First-principles data

formula  case  method  crystallographic density Dx [g/cm³]  average nearest-neighbor distance [angstrom]  minimum first-shell distance around Br [angstrom]  longest center-to-vertex distance in the Br coordination polyhedron [angstrom]  average lateral strain [%]
cubic potassium hexabromotellurate  uniaxial [001] strain of -2%  HSE06 hybrid DFT  3.558  2.945  2.690  2.698  0.759